Simulation summary

With PBEsol+D3(BJ), we obtain for a (100)-oriented surface of InSbSe<sub>3</sub> [Pnma, No. 62] (5.0 Å slab) a VBM depth below vacuum of 5.29 eV.